First-principles data

r2SCAN+rVV10 predicts that K2CmCl5 (space group Pnma) has a principal component of the electric field gradient at the potassium site of -0.87 ×10²¹ V/m², a η of the EFG at K of 0.98, a K quadrupolar coupling constant CQ (absolute value) of 1.26 MHz and a K NQR frequency ν_NQR (highest line) of 0.725 MHz.
r2SCAN gives Zr6Si2P (space group P-62m) a Zr 4d projected DOS at the Fermi level (states/eV per Zr atom) of 0.33, a Si 3p projected DOS at the Fermi level (states/eV per Si atom) of 0.096 and a P 3p projected DOS at the Fermi level (states/eV per P atom) of 0.024.
HSE06 gives Na2MnInS4 (space group P2/m) a theoretical bandgap Eg for a single spin orientation of 2.44 eV.
r2SCAN predicts that MgAg4Sn (space group Cmmm) has a Bader volume averaged over Mg sites of 6.3 Å^3, a Bader volume averaged over Ag sites of 20.1 Å^3 and a Bader volume averaged over Sn sites of 24.8 Å^3.
r2SCAN+rVV10 gives C12H17NOZn (space group P-1) a single-crystal elastic constant C11 of 19.2 GPa, a single-crystal elastic constant C12 of 7.4 GPa, a single-crystal elastic constant C13 of 4.6 GPa, a single-crystal elastic constant C22 of 16.8 GPa, a single-crystal elastic constant C23 of 11.2 GPa and a single-crystal elastic constant C33 of 19.8 GPa.
r2SCAN predicts that NiPtCuIn (space group F-43m) has an average Ni Bader charge of -0.01 e, an average Pt Bader charge of -0.95 e, an average Cu Bader charge of 0.20 e and an average In Bader charge of 0.77 e.
r2SCAN gives BaSrAgZn (space group F-43m) a real dielectric function ε1(633 nm) of -2.4 and an imaginary part of the dielectric function at 633 nm of 6.8.
r2SCAN+U predicts that RbPuF5 (space group P-1) has a formation enthalpy of -3.69 eV per atom.
r2SCAN gives Li2CaHfF8 (space group I-4) a formation enthalpy of -3.86 eV per atom.
r2SCAN+rVV10 predicts that Cu2TcCl6 (space group R-3) has a Tc quadrupolar coupling constant CQ (absolute value) of 1.54 MHz, a Tc NQR frequency ν_NQR (highest line) of 0.248 MHz, a principal component of the electric field gradient at the chlorine site of 12.9 ×10²¹ V/m², a η of the EFG at Cl of 0.73, a Cl quadrupolar coupling constant CQ (absolute value) of 25.6 MHz and a Cl NQR frequency ν_NQR (highest line) of 13.9 MHz.
r2SCAN gives InGaO3 (space group R-3) an effective mass of electrons in the (001) plane of 0.22 m0 and an electron m* (∥ c) of 0.22 m0.
r2SCAN predicts that Na2CeYS4 (space group P2/m) has a volume of 23.8 Å³ per atom.